ordered In₀.₅Ga₀.₅As, Ga PKA, CuAu-ordered zinc blende, PKA bonded to 4 As, 144-atom supercell, 0 K, recoil along [-0.41 -1 -0.02], 41° from the nearest bond direction, impact parameter 1.3 Å to the As atom 4.7 Å ahead, single trajectory at E_PKA = 24.8 eV
functional: r2SCAN molecular dynamics
time to peak potential energy: 176.7 fs
displacement of the primary knock-on atom from its lattice site at maximum potential energy: 3.58 Å
d_min(As–As) reached in the cell: 2.08 Å
minimum As–Ga pair separation r_min attained in the simulation box: 1.67 Å
minimum As–In pair separation r_min attained in the simulation box: 1.92 Å
d_min(Ga–Ga) reached in the cell: 2.17 Å

AlSb (F4̄3m, no. 216), Al PKA, 144-atom simulation box at 0 K, individual trajectory at recoil energy 15.7 eV, 4 bonded Sb neighbours, impulse along [1 1 0.17] at 28° to the direction towards one of them, Al atom 4.3 Å forward along the recoil axis and 0.5 Å off it
functional: r2SCAN molecular dynamics
time to peak potential energy: 187.3 fs
displacement of the primary knock-on atom from its lattice site at maximum potential energy: 5.60 Å
d_min(Al–Al) reached in the cell: 2.23 Å
minimum Al–Sb pair separation r_min attained in the simulation box: 1.83 Å
d_min(Sb–Sb) reached in the cell: 2.66 Å